Computed values

HISS gives Mo2CSi (space group P-6m2, No. 187) a calculated Eg of 0.0 eV.